Calculated properties

Li2 O4 Se1 (P2<sub>1</sub>/c, monoclinic) by SevenNet-0 (machine-learned potential) -> bulk modulus 34 GPa